DFT results

With r²SCAN, we obtain for A-type Eu2O3 [P-3m1] a density of 8.15 g cm⁻³, an energy above the convex hull of competing phases of 26 meV/atom and a cohesive energy of the solid of 5.69 eV/atom. Experimentally, Eu2O3 (body-centred cubic, Ia-3) has a density of 7.42 g/cm³. Experimentally, Eu2O3 (monoclinic, C2/m) has a cohesive energy of 5.69 eV per atom (atomization enthalpy at 298 K, thermochemical cycle). Calculations on YCuTe<sub>2</sub> [P3m1] with r²SCAN yield a magnetic moment per atom of 0.0 μ_B/atom.